Ga3NPAs (space group P3m1, no. 156), fixed Al3NPAs cell / PBEsol / mean nearest-neighbour distance 2.168 Å / first-shell ⟨d⟩ at the Ga site 2.247 Å
TiZrMg4O8 (space group C2/m, no. 12), +4.5% strain along the [001] axis, no transverse cell relaxation / PBEsol / mean nearest-neighbour distance 2.014 Å / shortest O–X distance (X in the first shell) 1.942 Å / longest O–neighbour distance in the first coordination sphere 2.143 Å